K2NaSc3Se6 (space group Cm) by MACE-MPA-0+D3(BJ) (machine-learned potential) → bulk modulus 45 GPa
PtPdNi2 (space group Cmmm) by PBEsol+SOC → net spin moment 0.50 Bohr magnetons per atom
orthorhombic HfTiSe₄ (space group Pmn2₁), lattice fixed to that of HfTiS₄ by SCAN+rVV10 → density of states within about 0.4 eV of the Fermi energy 0.229 states/eV per atom
rhombohedral Si₅CGe₄ (space group R3m), ε_[0001] = -2%, uniaxial by DFT-HSE06 → calculated band gap 0.00 eV